- single CuInP2S6-type layer of CuInP2S6, at +2% biaxial strain, uniform polarization reversal at fixed lattice: DFT (LDA) (remark: not checked against measurements) switching barrier 247.95 meV per 10-atom cell